Q: What does rev-vdW-DF2 on r2SCAN+rVV10 geometries give for the reaction Si-H + NH3 → Si-NH2 + H2 of one molecule with one Si-H bond in hydrogenated amorphous silicon (a-Si:H) containing 10% hydrogen (H₁₂Si₁₀₈ supercell) (mean over 3 typical bonds) (remark: barely checked against measurements; a learned potential made the glass; probably about 0.2 eV too low, to judge by coupled cluster on molecules; counts from a state in which the molecule or bond has already parted; at some sites the molecule is no longer intact at the start; at some sites it includes the molecule's move from another atom, where it may react more easily)?
A: The activation barrier (from the molecule's lowest state beside the bond) is 0.75 eV.

Q: What does rev-vdW-DF2//r2SCAN+rVV10 give for the reaction Sn(OCH3)2* + F* + Si(CH3)3(OCH3)(g) → Sn(OCH3)3* + SiF(CH3)3(g) at a top Sn atom (originally bonded to 5 O and 1 F) on fluorinated rutile SnO₂ (110) facet with 9.3 × 10¹⁴ F atoms/cm² (1.29 nm² cell) (remark: not checked against measurements; a state may be metastable; sensitive to the slab's thickness; the last uptake includes an O atom's return to its site)?
A: The reaction energy of the ligand's uptake is 0.28 eV.

Task: estimate the r2SCAN on HSE06 geometries result for N on C's site next to S on C's site in 4H-SiC [P63mc] (4H polytype, charge 0, spin 1/2, on the hexagonal site of C and the quasi-cubic site of C, about Cs symmetry, nucleus: Si with 4 C at 1.88 to 1.90 Å, 2.75 Å from the atom with the most spin) (remark: probably depends on the cell's size).
Answer: net spin on the atom (in its Voronoi cell) 0.059 electrons

Q: What does binary-encounter-Bethe (BEB) theory on Hartree-Fock orbitals with an ωB97M-V threshold give for gaseous Co(CO)2(NO)(NCMe) (name: (acetonitrile)dicarbonyl(nitrosyl)cobalt) (remark: not checked against measurements; its ionization threshold is unsure; spin-contaminated)?
A: The electron-impact ionization rate coefficient (Maxwellian electrons, kT = 2 eV) is 6.7e-16 m³/s, the electron-impact ionization rate coefficient (Maxwellian electrons, kT = 3 eV) is 3.5e-15 m³/s and the electron-impact ionization rate coefficient (Maxwellian electrons, kT = 5 eV) is 1.8e-14 m³/s.

Q: What does r2SCAN give for C incorporated on the N sublattice adjacent to C incorporated on the N sublattice (C_N–C_N) in zinc-blende boron nitride (charge 0) (remark: such values missed their lab check, which had only other elements)?
A: The initial-state B 1s binding-energy shift from the perfect crystal (one atom 1.2 Å from the defect's centre) is -0.60 eV, the initial-state B 1s binding-energy shift from the perfect crystal (mean over 4 atoms 2.0 Å from the defect's centre) is -1.03 eV and the initial-state B 1s binding-energy shift from the perfect crystal (mean over 2 atoms 2.7 Å from the defect's centre) is 0.13 eV.

Q: What does ωB97M-V/SMD//B3LYP-D4 with 12 explicit outer waters give for [Ce(C₂H₄O₇P₂)(H₂O)₄]⁻(aq) (roughly pentagonal bipyramidal, doublet, ligand bound by 3 phosphoryl O, protonated at alcohol O; ligand, in any protonation state: 1-hydroxyethane-1,1-diphosphonate)?
A: The total intrinsic atomic orbital charge on the outer waters is -0.30 e.

Task: estimate the LDA on r2SCAN+rVV10 geometries result for a free-standing (111) film of 5 cation layers cut from non-polar orthorhombic (Pbcn) Hf0.5Zr0.5O2 (indexed on a 4.9 × 5.7 × 5.2 Å cell, Hf and Zr in alternate planes, with 1 HF taken up on each face per 48 Å² cell) (remark: not checked against measurements; it may have no barrier to the lower form; only metastable).
Answer: surface energy (mean of both faces, relative to the crystal and free HF at 0 K) 0.62 J/m2 and energy relative to the bulk monoclinic (P21/c) phase and free HF at 0 K 381.8 meV per cation

Task: estimate the r2SCAN on HSE06 geometries result for a substitutional O atom adjacent to a substitutional Be atom (O_C–Be_C) in diamond (carbon) (charge -1, spin 1/2, about Cs symmetry, nucleus: O with 2 C at 1.45 Å and 1 Be at 1.62 Å, part of the defect, 2.07 Å from the atom with the most spin) (remark: in a test radical the isotropic part was over 25% off the all-electron value).
Answer: isotropic ¹⁷O hyperfine coupling a -176 MHz and axial ¹⁷O hyperfine coupling b (A∥ = a + 2b) -14.2 MHz

Task: estimate the RPBE result for diffusion of the interstitial H along the coincidence interface of B20 CoSi(001) with Ti-terminated TiN(111) (matched at 6:15 surface cells, rotated by 0°, TiN strained by 1.5% and -2.4%) (remark: the same calculation in r2SCAN missed its lab check; an idealized interface; not relaxed in its magnetic state; the interface was relaxed in a higher electronic state).
Answer: segregation energy from the same defect in bulk CoSi (negative if bound) -1.08 eV

Q: What does B3LYP-D4/C-PCM give for TS2 (aqueous Si–O cleavage by HF₂⁻, SiF₃-OSi(OH)₃ cluster model of SiO₂) (1 further explicit water, etchant at 1 mol/L, associative path; at this point: Si-F forms and H transfer)?
A: The Si-O distance (bond to the leaving group) is 1.687 Å, the magnitude of the imaginary frequency is 40 cm-1, the Si-F distance (forming bond) is 2.691 Å and the angle between the forming bond and the bond to the leaving group is 80 degrees.

Task: estimate the HSE06 result for Zr incorporated on the Al sublattice adjacent to Ca incorporated on the Al sublattice (Zr_Al–Ca_Al) in alpha-aluminum(III) oxide [#167] (in its lowest form at each charge) (remark: the supercell may bias an open shell's anisotropy; not checked against measurements).
Answer: transition level above the valence band top at a hydrostatic volume change of -1.5% (+1/0) 0.688 eV, transition level above the valence band top at a hydrostatic volume change of +1.5% (+1/0) 0.716 eV, transition level above the valence band top at -2% biaxial strain in the (001) plane (+1/0) 0.707 eV, transition level above the valence band top at +2% biaxial strain in the (001) plane (+1/0) 0.500 eV, transition level above the valence band top at -1% strain under uniaxial stress along [100] in the most favourable orientation (+1/0) 0.720 eV and transition level above the valence band top at +1% strain under uniaxial stress along [100] in the most favourable orientation (+1/0) 0.694 eV

Q: What does r2SCAN+rVV10 give for the reaction O-Mg(C5H5)* + O3 → O-Mg(C5H5O3)* (oxidant's insertion; following O-H* + MgCp2 → O-Mg(C5H5)* + CpH; the grafted Mg is bonded to one O and one OH of the surface) on alpha-cristobalite SiO₂ (101) surface, single silanol coverage 4.9 /nm² (1.63 nm² cell) (remark: other bonds change too; the saddle covers only part of the step; the saddle may be that of another motion)?
A: The C-O distance at the transition state (a bond that the reaction forms, shorter of two) is 1.42 Å, the C-O distance at the transition state (a bond that the reaction forms, longer of two) is 2.67 Å and the lower bound on the transition state's imaginary frequency is 384 cm-1.

Task: estimate the rev-vdW-DF2 result for an ordered monolayer of the thiol C18H38S (R-SH → RS* + H*, R = octadecyl, H* on a surface anion) on unfunctionalized MgO(100) (3.79 molecules per nm², 1 per cell) (remark: this kind of calculation missed its lab check; such changes were mostly too negative; protons moved, so the layer isn't quite the equation's product).
Answer: change in work function on coating (the step in the vacuum level, with no band bending) -0.97 eV

Task: estimate the PBE0-D3(BJ)//ωB97X-D3(BJ) (ωB97X-V for some structures) result for the protonolysis reaction RuCl₄(g) + HCOOH(g) → Ru(HCOO)Cl₃(g) + HCl(g) (remark: the same calculation in ωB97M-V missed its lab check on transition metals' reaction enthalpies; a ground state's spin is unsure).
Answer: reaction enthalpy at 298 K 20.1 kJ/mol

Task: estimate the DD-PBE0 on HSE06 geometries result for Ni incorporated on the Hf sublattice (Ni_Hf) in zircon-type hafnium(IV) silicate (charge -2, spin 1, about C2v symmetry, nucleus: Ni with 6 O at 2.07 to 2.20 Å, part of the defect and with the most spin).
Answer: net spin on the atom (in its Voronoi cell) 1.816 electrons

Task: estimate the optB88-vdW//rev-vdW-DF2 result for the reaction MoH2(EtCp)2* → MoH2(EtCp)* + (EtCp)* on Mo(110) precovered with 1.7 (EtCp) per nm² (1.75 nm² cell) (remark: the same calculation in rev-vdW-DF2 missed its lab check on clean surfaces' barriers; an adsorbate's ring lies on the surface, and has nearly left its metal; only an estimate, as no saddle converged).
Answer: activation barrier from the adsorbed reactant 0.64 eV